DFT results

Calculations on Mg3GaN (Pm-3m, cubic) with r2SCAN meta-GGA yield a lowest principal value of ρe-ph at 300 K from r2SCAN with any correction for spin-orbit interaction of 13.39 uOhm cm. With r2SCAN meta-GGA, we obtain for Rh2P (Fm-3m) (spin-orbit: if heavy) a lowest principal value of ρe-ph at 300 K from r2SCAN with any correction for spin-orbit interaction of 3.92 uOhm cm, a ratio of worst-direction to best-direction resistivity in r2SCAN, after any SOC correction of 1.00, a r2SCAN Ziman electron-phonon resistivity at 77 K, SOC-corrected where applicable of 0.51 uOhm cm, a (1/ρ)(dρ/dT) of the phonon-limited resistivity at 300 K in r2SCAN with any SOC correction of 0.383 % per K, a Drude momentum relaxation time of electrons at 300 K in r2SCAN, with any spin-orbit coupling correction included of 26.6 fs and a plasma frequency (r2SCAN, with any SOC correction) of 6.85 eV. With r2SCAN meta-GGA, we obtain for Mg3Ti4N7 (C2/m) (spin-orbit: if heavy) a lowest principal value of ρe-ph at 300 K from r2SCAN with any correction for spin-orbit interaction of 41.05 uOhm cm, a ratio of worst-direction to best-direction resistivity in r2SCAN, after any SOC correction of 1.83, a r2SCAN Ziman electron-phonon resistivity at 77 K, SOC-corrected where applicable of 4.06 uOhm cm, a phonon-limited (1/ρ)(dρ/dT) at T = 300 K of 0.452 % per K, a Drude momentum relaxation time of electrons at 300 K in r2SCAN, with any spin-orbit coupling correction included of 9.8 fs and a plasma frequency (r2SCAN, with any SOC correction) of 3.09 eV. With r2SCAN meta-GGA, we obtain for FeB-type ZrGe a lowest principal value of ρe-ph at 300 K from r2SCAN with any correction for spin-orbit interaction of 25.02 uOhm cm. Calculations on YRu2GeC (Cmcm, orthorhombic) (spin-orbit: if heavy) with r2SCAN meta-GGA yield a lowest principal value of ρe-ph at 300 K from r2SCAN with any correction for spin-orbit interaction of 35.44 uOhm cm, a ratio of worst-direction to best-direction resistivity in r2SCAN, after any SOC correction of 1.70, a r2SCAN Ziman electron-phonon resistivity at 77 K, SOC-corrected where applicable of 6.59 uOhm cm, a (1/ρ)(dρ/dT) of the phonon-limited resistivity at 300 K in r2SCAN with any SOC correction of 0.382 % per K, a Drude momentum relaxation time of electrons at 300 K in r2SCAN, with any spin-orbit coupling correction included of 9.5 fs and a plasma frequency (r2SCAN, with any SOC correction) of 3.38 eV. With r2SCAN meta-GGA, we obtain for Sc3ZnB5 (Cmcm, orthorhombic) (spin-orbit: if heavy) a lowest principal value of ρe-ph at 300 K from r2SCAN with any correction for spin-orbit interaction of 12.28 uOhm cm, a ratio of worst-direction to best-direction resistivity in r2SCAN, after any SOC correction of 7.96, a r2SCAN Ziman electron-phonon resistivity at 77 K, SOC-corrected where applicable of 0.78 uOhm cm, a phonon-limited (1/ρ)(dρ/dT) at T = 300 K of 0.536 % per K, a Drude momentum relaxation time of electrons at 300 K in r2SCAN, with any spin-orbit coupling correction included of 20.0 fs and a plasma frequency (r2SCAN, with any SOC correction) of 3.44 eV. Calculations on Sc3Ga4O10 (R-3m) (spin-orbit: if heavy) with r2SCAN meta-GGA yield a lowest principal value of ρe-ph at 300 K from r2SCAN with any correction for spin-orbit interaction of 56.90 uOhm cm, a ratio of worst-direction to best-direction resistivity in r2SCAN, after any SOC correction of 210.44, a resistivity due to phonon scattering at 77 K, calculated with Ziman's formula of 7.16 uOhm cm, a (1/ρ)(dρ/dT) of the phonon-limited resistivity at 300 K in r2SCAN with any SOC correction of 0.464 % per K, a Drude momentum relaxation time of electrons at 300 K in r2SCAN, with any spin-orbit coupling correction included of 10.2 fs and a plasma frequency (r2SCAN, with any SOC correction) of 2.38 eV. Calculations on TiNbGe4 (F222) (spin-orbit: if heavy) with r2SCAN meta-GGA yield a lowest principal value of ρe-ph at 300 K from r2SCAN with any correction for spin-orbit interaction of 21.79 uOhm cm, a ratio of worst-direction to best-direction resistivity in r2SCAN, after any SOC correction of 1.16, a r2SCAN Ziman electron-phonon resistivity at 77 K, SOC-corrected where applicable of 2.94 uOhm cm, a (1/ρ)(dρ/dT) of the phonon-limited resistivity at 300 K in r2SCAN with any SOC correction of 0.374 % per K, a Drude momentum relaxation time of electrons at 300 K in r2SCAN, with any spin-orbit coupling correction included of 11.0 fs and a plasma frequency (r2SCAN, with any SOC correction) of 4.41 eV.